According to rev-vdW-DF2, the band of the symmetric C-H stretch of CH2 bonded to C and Mo (one mode per cell) at the reacting site after the step O-MoCl4* + AlEt3 → O-MoEtCl3* + AlEt2Cl (earlier: MoCl5 binds at O-H and loses Cl as HCl) on α-cristobalite SiO2(101) with 4.9 single silanols per nm² (1.6 nm² cell) (remark: such values missed their lab check in r2SCAN+rVV10; the product may have lower forms) has a harmonic frequency of 2962 cm^-1.